DFT results

Formula; Space group; System; Theory; Remark; Result
Cd-Ir-Au compound Cd3IrAu2; P4/mmm; lattice fixed to that of Mg3IrAu2; LDA; -; density of electronic states g(E) within roughly 0.2 eV on either side of the Fermi level 0.269 states/eV per atom
barium strontium tin nitride BaSr2SnN; P4/mmm; -; PBEsol; -; "second-order elastic constant C33 55.76 GPa; second-order elastic constant C44 28.49 GPa; isotropically averaged Drude plasma energy 3.144 eV; basal-plane Drude plasma energy ħω_p 2.724 eV; Drude ħω_p (c-axis component) 3.849 eV; product of resistivity and electron mean free path, averaged over directions 18.36 10⁻¹⁶ Ω m²"
Hf-Ti-Mn-Ir compound HfTiMnIr; P4mm; -; PBEsol; without LO-TO splitting; top zone-centre optical mode 332 1/cm
Nb-V-Au compound NbVAu2; P4/mmm; -; r2SCAN; -; "density of electronic states g(E) within roughly 0.4 eV on either side of the Fermi level 1.010 states/eV per atom; ω_max(Γ) of the simulation cell 212.1 1/cm; mixing energy relative to NbAu and VAu in the P4/mmm structure 14.10 meV atom⁻¹"
Li4PRb2Sb; Pmm2; lattice fixed to that of Cs2Li4PSb; HISS+SOC; without LO-TO splitting; top zone-centre optical mode 444 1/cm
zirconium titanium selenide ZrTi2Se6; R-3; -; rVV10; -; atomic volume 23.7 A^3/atom
trigonal CTi2; R-3m; -; rMS-RPBEl; doubtful: it includes the strain energy of another functional's geometry; enthalpy of formation -0.68 eV/atom
KLaSn2O6; Imm2; -; LDA; -; lowest optical-branch frequency at the BZ center (negative for an imaginary mode) -91.07 1/cm
Sr-Ca-Pt-Zn compound SrCaPt2Zn; Imm2; -; PBEsol; -; θD from the mean sound velocity 236.7 K
C2CuN3; Cmcm; -; LDA; doubtful; hole conductivity effective mass (directional harmonic mean) 1.058 m_0
AsCu3Fe3Sb2; P-6; -; HSE06; not the ground state; "density of electronic states g(E) within roughly 0.2 eV on either side of the Fermi level 0.252 states/eV per atom; electron spin polarization in an energy window around EF 27.64 %; largest local magnetic moment (spin contribution) 3.266 μB"
ZnCdTe2; Pmn21; -; SevenNet-0 (machine-learned potential); -; atomic volume 34.3 A^3/atom
Nb-Cu-Ga compound Nb4CuGa; I422; -; HISS; -; atomic volume 16.4 A^3/atom
magnesium zinc oxide Mg2ZnO3; Immm; +1.6% strain along the [001] axis, no transverse cell relaxation; PBEsol; -; "strain energy 1.928 meV atom⁻¹; σ_uniaxial (tensile > 0) 4.822 GPa"
Ta-Nb compound TaNb3; P2/m; lattice fixed to that of TaMo3; PBEsol; -; "density of electronic states g(E) within roughly 0.2 eV on either side of the Fermi level 1.296 states/eV per atom; isotropically averaged Drude plasma energy 9.317 eV; product of resistivity and electron mean free path, averaged over directions 3.927 10⁻¹⁶ Ω m²"
GeLi2MgTe4; I-4; +2% (001) biaxial strain; r²SCANh; -; calculated smallest direct gap 2.188 eV
vanadium molybdenum silicide V3MoSi2; Cmmm; -; HSE06; -; calculated band gap 0.00 eV
SnTiS2Se2; C2; -; r2SCAN; doubtful: it includes the strain energy of another functional's geometry; enthalpy of formation -0.76 eV/atom
MoTaW4; Cmmm; -; r2SCAN; -; "volumetric mass density 17.36 g/cm3; mean nearest-neighbour distance 2.746 Å; a 4.507 Å; b lattice parameter 9.558 Å; unit-cell edge length c 4.496 Å; average nearest-neighbor distance at the 8-coordinate Mo site 2.767 Å"
ScInN2; R3m; +1.5% uniaxial strain along [0001]; PBEsol; -; atomic volume 14.9 A^3/atom
yttrium platinum zinc silicide Y3PtZn3Si2; P-62m; -; HSE06; doubtful: it includes the strain energy of another functional's geometry; enthalpy of formation -0.87 eV/atom
magnesium zinc oxide MgZnO2; P4/mmm; -1% uniaxial strain parallel to [110]; PBEsol; -; atomic volume 9.5 A^3/atom
barium strontium iodide BaSrI4; R-3m; -; vdW-DF3-opt1; -; atomic volume 43.3 A^3/atom
Ba-Ag-Ga compound Ba2Ag3Ga; Pmm2; -; BEEF-vdW; -; density of electronic states g(E) within roughly 0.2 eV on either side of the Fermi level 0.659 states/eV per atom